Ta2W2CN3 in Imm2 | SevenNet-0 (machine-learned potential) | volume 10.8 Å^3/atom